First-principles data

rev-vdW-DF2 predicts that hexagonal PCl3 (phosphorus trichloride) [P63] has an incompressibility of 7 GPa.
GW (G0W0 from PBE) predicts that tetragonal PbSiC2 [P-4m2] has a calculated band-gap energy of 1.37 eV.